ZnMg₃Se₄ (space group P4̄3m, no. 215), electron self-trapping by r2SCAN+rVV10 (remark: no self-trapped carrier was found) -> E_trap 0.00 eV
Mg₂AsN₃ (space group Cmc2₁, no. 36), arsenic monovacancy by r2SCAN with HSE06 band edges (remark: further charges may be stable) -> E_ZPL (hole capture, initial charge -1) 2.11 eV, reorganisation energy λ for hole capture by a centre of charge -1 0.79 eV, avg. phonon energy (h⁺ capture at q = -1) 54 meV, classical barrier for nonradiative hole capture in charge state -1 0.55 eV, Eem (radiative h⁺ capture, initial charge -1) 1.32 eV, PL FWHM (300 K, hole capture, initial charge -1) 0.55 eV